1. LaYMgO4 (space group P21/m): r2SCAN density 5.37 g/cm³, E_compound − E_competing phases 46 meV/atom, E_coh 6.52 eV/atom
2. rhombohedral aluminum fluoride (AlF3) (space group R3, #146): r2SCAN density 2.31 g/cm³, E_compound − E_competing phases 227 meV/atom, E_coh 5.20 eV/atom; vs experimental value: AlF3 (R-3c): cohesive energy 5.35 eV per atom (heats of formation); AlF3 (trigonal, R-3c): density 3.1 g/cm³
3. Nb7Al (space group Pm-3), no spin: r2SCAN E_f -0.1 eV/atom
4. trigonal Ni4AlPSe4 (space group P-3m1, #164): r²SCAN+rVV10 cell volume per atom 17 A^3/atom
5. Ag3RuCl6 (space group C2): r²SCAN+rVV10 total magnetic moment per atom 0.0 μB/atom
6. PI3 (space group P63), (0001) surface: r2SCAN E_surf 0.0 J m-2
7. orthorhombic CuSc3O6 (space group Ibca, #73): r2SCAN cell volume per atom 12 A^3/atom
8. Ag3ZnO2 (space group Pmm2): r2SCAN density 8.00 g/cm³, E_coh 3.21 eV/atom, D(EF) 0.232 per eV per atom
9. rhombohedral Sr4SnW2O12 (space group R-3, #148): r2SCAN density 6.90 g/cm³, E_coh 5.98 eV/atom
10. hexagonal WAlCN (space group P63mc, #186), (10-11) face: r2SCAN (remark: may be polar) E_surf 3.0 J m-2
11. rhombohedral Sc3MgPtP5 (space group R3m, #160): r²SCAN+rVV10 calculated bandgap energy 0.0 eV
12. CoIrO3 (space group P63/mmc): r²SCAN+U density 9.02 g/cm³, E_compound − E_competing phases 218 meV/atom, D(EF) 0.33 per eV per atom